Computed values

r2SCAN predicts that CuAlGe (F-43m) has a calculated VBM–CBM gap of 0.00 eV.
HSE06 gives Cs2BaP4O12 (I-4) a calculated VBM–CBM gap of 7.41 eV.
HSE06 predicts that Li6CrCl8 (I4/mmm) has a calculated VBM–CBM gap of 2.93 eV.
r2SCAN+rVV10 predicts that La4GaSbN (Cmcm) has a calculated VBM–CBM gap of 0.00 eV.
r2SCAN predicts that La3Ga3Al8 (Immm) has a calculated VBM–CBM gap of 0.00 eV.
r2SCAN+rVV10 predicts that RbSbS$_6$ (P2$_1$/c) has a calculated VBM–CBM gap of 1.67 eV.
r2SCAN+rVV10 gives Na$_3$PmDy$_2$Te$_6$ (C2/m) (remark: 4f levels left out) a calculated VBM–CBM gap of 1.41 eV.
HSE06 predicts that CsRb$_3$Os$_2$O$_8$ (P-3m1) has a calculated VBM–CBM gap of 2.52 eV.
r2SCAN predicts that Hf$_3$Ni$_2$Pd$_2$As$_4$ (Pm) has a calculated VBM–CBM gap of 0.00 eV.
HSE06 predicts that Ba$_3$CuTc$_2$O$_9$ (C2/m) has a calculated VBM–CBM gap of 0.93 eV.
HSE06 predicts that SrSbO2I (Cmcm) has a calculated VBM–CBM gap of 3.59 eV.
HSE06 predicts that Na$_3$Ni$_2$ScO$_6$ (C2/m) has a calculated VBM–CBM gap of 2.28 eV.
r2SCAN predicts that Na3Y2ScS6 (C2/m) has a calculated VBM–CBM gap of 2.45 eV.
HSE06 gives KCO2N3 (P21/c) a calculated VBM–CBM gap of 4.72 eV.
r2SCAN+rVV10 gives Ba$_3$BiAs$_4$ (Immm) a calculated VBM–CBM gap of 0.00 eV.
r2SCAN gives LuBiRu$_2$O$_7$ (Imma) a calculated VBM–CBM gap of 0.16 eV.
HSE06 gives BaAg$_4$Se$_3$ (Cmcm) a calculated VBM–CBM gap of 0.81 eV.
HSE06 gives C$_{11}$H$_{12}$N$_2$O$_2$ (P-1) a calculated VBM–CBM gap of 3.97 eV.
HSE06 predicts that TlBa$_2$LaF$_8$ (I-4m2) has a calculated VBM–CBM gap of 6.15 eV.
HSE06 predicts that Ca6La2Mn7CrO24 (P-1) has a calculated VBM–CBM gap of 0.00 eV.
r2SCAN predicts that ordered Ta$_{1.5}$Nb$_{0.5}$Ru (Cmmm) has a calculated VBM–CBM gap of 0.00 eV.
HSE06 gives MnSb2F12 (P-1) a calculated VBM–CBM gap of 4.63 eV.
r2SCAN predicts that NbPd$_5$P (P4/mmm) has a calculated VBM–CBM gap of 0.00 eV.
When As2SeS2 (amorphous) is measured, the optical gap is 1.79 eV (298 K, photon energy where absorption coefficient is about 8 cm-1, optical transmission). HSE06 gives As$_2$SeS$_2$ (P2$_1$/c) a calculated VBM–CBM gap of 1.79 eV.
HSE06 predicts that C$_{12}$H$_{13}$NOS (P2$_1$) has a calculated VBM–CBM gap of 3.83 eV.
HSE06 gives La$_3$BiO$_3$ (C2/m) a calculated VBM–CBM gap of 1.07 eV.
r2SCAN predicts that Ta$_4$Ru$_5$Ge (P4/mmm) has a calculated VBM–CBM gap of 0.00 eV.
HSE06 predicts that Tl$_2$(OH)Cl (P2$_1$/m) has a calculated VBM–CBM gap of 2.72 eV.
HSE06 predicts that Cr$_2$GeO$_4$F$_2$ (Pnma) has a calculated VBM–CBM gap of 5.06 eV.
HSE06 gives NaScPuCl$_6$ (P-31c) a calculated VBM–CBM gap of 1.01 eV.
HSE06 gives Ba$_2$AgO$_2$F (R-3m) a calculated VBM–CBM gap of 4.08 eV.
HSE06 predicts that C$_7$H$_6$N$_4$NiS$_2$ (P2$_1$/c) has a calculated VBM–CBM gap of 3.20 eV.